Simulation summary

Calculations on charge-compensated Ag-doped tetragonal Hf0.5Zr0.5O2 (P42/nmc) with Ag on 6.25% of cation sites and vacancies on 4.69% of O sites (0 GPa, Hf15Zr15Ag2O61 quasirandom supercell, single configuration) with HSE06 (remark: the same calculation in r2SCAN+rVV10 missed its lab check; the tetragonal cell is distorted, and is tetragonal only on average) yield a one third of the trace of the static dielectric tensor at fixed strain of 26.9, a minimum principal value of the static relative permittivity tensor at fixed strain of 23.9, a middle eigenvalue of the static dielectric tensor at fixed strain of 25.8 and a largest principal static ε_r at constant strain of 31.0. With r2SCAN+rVV10//rev-vdW-DF2, we obtain for an adlayer of atomic Cl on Al-terminated D023-ZrAl3(110) (1.47 nm² cell) (remark: not checked against measurements) an E_f per adsorbate at 0.7 nm⁻² (average, referenced to Cl2(g)) of -2.87 eV, an E_f per adsorbate at 2.7 nm⁻² (average, referenced to Cl2(g)) of -2.76 eV, an E_f per adsorbate at 4.1 nm⁻² (average, referenced to Cl2(g)) of -2.63 eV, an E_f per adsorbate at 5.4 nm⁻² (average, referenced to Cl2(g)) of -2.57 eV, an E_f per adsorbate at 6.8 nm⁻² (average, referenced to Cl2(g)) of -2.54 eV and an E_f per adsorbate at 8.2 nm⁻² (average, referenced to Cl2(g)) of -2.48 eV. With r2SCAN ΔSCF on r2SCAN+rVV10 geometries, we obtain for an N atom (in C7H20NSi, which has no bond to the surface; bonded to H, 2 C and Si; donating an H bond to O) of reacted SiMe3(NEt2) (turned into C7H20NSi (with H from the slab, with no bond to the surface)) on hydroxylated anatase TiO2(001) at a terminal OH coverage of 4.7 nm⁻² (adsorbed at an areal density of 0.78/nm²) (remark: not checked against measurements; the real surface's full reconstruction is left out; other products may be lower) a core-level N 1s binding-energy shift (relative to N bonded to 2 C and Si in gaseous SiMe3(NEt2)) of 3.01 eV, an initial-state part of the N 1s shift (relative to N bonded to 2 C and Si in gaseous SiMe3(NEt2)) of 4.05 eV and a final-state (screening) part of the N 1s shift (relative to N bonded to 2 C and Si in gaseous SiMe3(NEt2)) of -1.04 eV. With HSE06, we obtain for F on As's site in zinc-blende GaAs (space group F-43m) (net spin 1 μB at charge +1 and 0 μB at charge 0) (remark: one charge is never the lowest (negative U); it has rearranged away from the named sites; one vibration describes it poorly; from an extrapolated curve; such values missed their lab check) a S (q = +1, from the q = 0 geometry) of 76. With ωB97X-D3(BJ), we obtain for the gas-phase protolysis Cu(dmap)2 + HCOOH → Cu(HCOO)(dmap) + Hdmap (Hdmap: 1-dimethylamino-2-propanol, dmap: 1-dimethylamino-2-propoxide) a S(products) − S(reactants) at 298 K and 1 bar of 42.0 J/(mol K) and a ΔZPVE from reactants to products of -0.8 kJ mol⁻¹. With r2SCAN with HSE06 band edges + a hydrogenic model with r2SCAN's band mass, we obtain for Sn_Al in ordered Ga0.25Al0.75P (space group P-43m, #215) (chemically ordered alloy) (remark: this method missed its lab check) an E(+/0) - E_VBM of 2.16 eV and an E_CBM - E(+/0) of 0.15 eV. With HSE06, we obtain for Si_i in ordered In0.5Al0.5P (space group P-4m2, #115) (chemical potentials referenced to the elemental phases) (remark: a lower state may be missing; not checked against measurements) a defect formation energy with E_F halfway between the VBM and CBM of 3.77 eV, a lowest-formation-energy charge state at midgap of 2 e, a defect formation energy of the +3 charge state for E_F at the valence band edge of 1.24 eV, a defect formation energy of the +2 charge state for E_F at the valence band edge of 1.51 eV, a defect formation energy of the 0 charge state for E_F at the valence band edge of 3.85 eV and a defect formation energy of the -1 charge state for E_F at the valence band edge of 5.93 eV. Calculations on solid Os(C8H10O)(acac)2 (C8H10O has SMILES C1=CC2CC=CC(C1)O2) (molecular crystal, space group P-1, 2 formula units per primitive cell, hypothetical packing copied from the Ru analogue) with PBE0-D4//rev-vdW-DF2 (remark: the same calculation in rev-vdW-DF2 missed its lab check on differences between like compounds; melting and decomposition are ignored; this method overstates metal-organics' vapor pressures, on average over tenfold) yield a decadic logarithm of the saturation pressure p_sat in Pa at 25 °C of -3.1, a decadic logarithm of the saturation pressure p_sat in Pa at 125 °C of 2.2, a decadic logarithm of the saturation pressure p_sat in Pa at 175 °C of 4.0, a decadic logarithm of the saturation pressure p_sat in Pa at 225 °C of 5.4 and a subl. temp. (VP = 1 mmHg) of 395 K. With r2SCAN, we obtain for interstitial F in amorphous In-Ga oxide (In:Ga = 1:5) (at a site where it rests at charge -1 as a fluoride ion, with F bonded to Ga at 1.83 Å, In at 2.15 Å, Fermi level at the conduction band minimum, against ½F2) (remark: a learned potential made the glass; not checked against measurements; one site in one model) a defect formation energy E^f[X^q] for q = -1 of -3.22 eV. With r2SCAN+rVV10, we obtain for MgCp2 adsorbed on bare TiN(111), ending in Ti (coverage 1.08 per nm², intact) (remark: partly dissociated, with a bond stretched by over 18%; may include a change of the slab's magnetic state; the slab's magnetism is unchecked; the slab's magnetism is probably much exaggerated; at best metastable, as a reacted form is lower in r2SCAN+rVV10) a d_min(Mg_ads-Ti_surf) of 2.71 Å, a d_min(C_ads-Ti_surf) of 2.10 Å, a d_min(H_ads-Ti_surf) of 1.94 Å, a largest Mg-C bond length change, adsorbed minus free molecule of 2.517 Å, a largest change in C-C bond length on adsorption of 0.123 Å and a largest C-H bond length change, adsorbed minus free molecule of 0.101 Å. Calculations on the recoil ejection of Cl from the surface of initially bare α-Al2O3(0001), then modified (added HCl: 0.7 per nm²) (individual trajectory of chlorine recoiling perpendicularly outward from the very top of the slab, initial kinetic energy 6.718 eV, 1 Cl–Al bond to the surface, 0 K, 1.37 nm² cell) with r2SCAN molecular dynamics yield an upward displacement of the Cl atom at 8.79 fs of 0.52 Å, an upward displacement of the Cl atom at 19.29 fs of 1.06 Å, an upward displacement of the Cl atom at 29.79 fs of 1.54 Å, an upward displacement of the Cl atom at 41.79 fs of 2.03 Å and an upward displacement of the Cl atom at 55.29 fs of 2.51 Å. Calculations on N diffusion along the Cu(111)/Ta-terminated WC-type TaN(0001) coincidence interface (4:3 coincidence cell, rotation angle 30°, TaN strained by -0.6% and -0.6%) with PBEsol (remark: the same calculation in r2SCAN missed its lab check; an idealized interface) yield an E_a along [-101], with any defect formation energy included of 0.78 eV, an E_a along [1-21], with any defect formation energy included of 0.78 eV, an activation energy in the easiest direction minus the bulk value of -0.30 eV and a ΔQ + E_seg for the direction of lowest activation energy, with ΔQ = Q_gb − Q_bulk of -3.00 eV. Calculations on Ag_In in cubic In2O3 (indium site having 6 oxygen neighbours, mean distance 2.19 Å, excess of spin-up over spin-down worth 1 μB at charge +1 and 0 μB at charge 0, charge +1 relaxed to a metastable form) with r2SCAN (remark: the host also self-traps holes; such energies were too low in their lab check) yield a vertical absorption energy for exciting a valence band electron to the defect at charge +1 of 1.08 eV. Calculations on randomly placed Ru atoms on Ni sites in NiSi (space group Pnma) (6.2 per 100 lattice sites, or 12% of the Ni sites) with PBEsol (remark: a cell changed shape, which a film might not allow) yield a Fermi-level DOS per atom of 0.27 states/(eV atom). With r2SCAN+rVV10, we obtain for one N2 molecule in Si30B8O72 glass (a borosilicate with cation ratio B:Si = 4:15) (most stable site in a single supercell, center 3.4 Å from the nearest unperturbed host atom, shortest guest–host distance d(N–O) = 3.21 Å) (remark: not checked against measurements; the glass is a bond-switching model) a ΔE_sol (free gas → dissolved state, negative if exothermic) of -0.28 eV and a ZPE term in the dissolution energy of 0.01 eV. Calculations on a Be_Al-Va_N pair in 2H-AlN (total spin moment of 0 μB in the 0 charge state and 1 μB in the -1 charge state) with HISS (remark: such values missed their lab check) yield an E(q = 0, R_eq of q = -1) − E(q = 0, R_eq of q = 0) of 0.90 eV, a S (q = 0, from the q = -1 geometry) of 16, an effective phonon energy at charge 0, 0/-1 configuration coordinate of 49 meV, an E(q = -1, R_eq of q = 0) − E(q = -1, R_eq of q = -1) of 0.88 eV, a S (q = -1, from the q = 0 geometry) of 15 and an effective phonon energy at charge -1, 0/-1 configuration coordinate of 51 meV. Calculations on an O_i-O_i pair in zinc-blende Si0.5Ge0.5 (an ordered alloy, charge 0, Cs symmetry, atom: the other of the defect's two O, with 1 Si and 1 Ge as neighbours) with r2SCAN yield a Si-O-Ge angle of 122 deg. Calculations on adsorbed NH3 on Ir(111) with preadsorbed CN at 6.8 per nm² (in-plane cell area 1.03 nm²) with rev-vdW-DF2 (remark: this method missed its lab check on clean surfaces; the search may have missed a lower arrangement of the layer) yield a chemisorption or physisorption energy (negative if bound) of -2.13 eV and a change in E_ads with respect to the pristine surface (positive = less strongly bound) of -0.83 eV. Calculations on the pre-reactive complex for the oxidative addition reaction CoH(PF3)3 + NH3 → CoH2(NH2)(PF3)3 in the gas phase (singlet state) with ωB97X-D3(BJ) yield a S − ΣS(free reactants) at 298 K, 1 bar of -157.4 J/(mol K) and a net Hirshfeld charge on the first reactant moiety of -0.29 e. Calculations on a Ti atom (bonded to 4 O, and to Rh of the surface) of intact adsorbed Ti(OMe)4 on bare Rh(111) surface (adsorbed at an areal density of 1.01/nm²) with r2SCAN ΔSCF on r2SCAN+rVV10 geometries (remark: its lab check passed, but had no case like this; its calibration, in a metal, may not carry over; less sure for a transition metal in a compound) yield an E_B(Ti 2p3/2) (E_F = 0, calibrated to one experimental line) of 455.42 eV. With HSE06, we obtain for a Cu_Zn-Li_i pair in wurtzite OZn (space group P6_3mc, #186) (charge +1, spin 1/2, about C1 symmetry, nucleus: Li with 3 O at 1.87 to 1.97 Å, 1 Cu at 2.41 Å and 5 Zn at 2.41 to 2.54 Å, part of the defect, 2.41 Å from the atom with the most spin) a contact hyperfine coupling to the lithium-7 nucleus of -1.01 MHz, a ⁷Li dipolar hyperfine coupling T (A∥ = a_iso + 2T) of 1.65 MHz, a quadrupole coupling constant χ(⁷Li) of -0.17 MHz and a N↑ − N↓ in the atom's Voronoi cell of -0.003 electrons. Calculations on the recoil ejection of HfCl from the surface of (-111) surface of monoclinic HfO2, originally clean, then Cl-substituted (O replaced by 2 Cl, 1.5 per nm²) (kick away from the surface along its normal, on HfCl as a whole incl. bridging ligands, 6 Hf-O, 1 Hf-Cl and 1 Cl-Hf anchoring bonds, Hf 2.49 Å below the topmost atom, 1.31 nm² cell, 0 K) with RPBE on r2SCAN geometries (remark: not checked against measurements) yield an energy required to fully detach neutral HfCl without re-optimisation of either fragment of 18.70 eV. Calculations on an O atom (bonded to 3 In; 3.22 Å from the defect) at an O vacancy holding one H (charge -1; as H on metal; the missing O was bonded to 2 In, 1 Ga and 1 Zn; nearest metals Zn at 1.9 Å, In at 2.3 Å, In at 2.3 Å, Ga at 2.5 Å and In at 3.4 Å) in amorphous In-Ga-Zn oxide (In:Ga:Zn = 1:2:1) with LAK on r2SCAN geometries (remark: such values missed their lab check; a learned potential made the glass; it may ionize in a larger cell; metals trap two of the electrons, and in HSE06 such forms are almost never as stable as charge +1) yield an electric quadrupole coupling constant C_Q of the O-17 nucleus of 4.01 MHz. Calculations on Ru (space group Fm-3m, #225) (under [210] uniaxial tensile stress) with r2SCAN (remark: past the first instability in r2SCAN) yield a lateral strain normal to both the tensile axis and [001] at 7.5% elongation of -1.0 %, a lateral strain normal to both the tensile axis and [001] at 10% elongation of -1.3 %, a lateral strain normal to both the tensile axis and [001] at 12.5% elongation of -1.5 %, a lateral strain normal to both the tensile axis and [001] at 15% elongation of -1.7 %, a lateral strain normal to both the tensile axis and [001] at 16.1% elongation of -1.8 % and a lateral strain normal to both the tensile axis and [001] at 17.5% elongation of -1.9 %.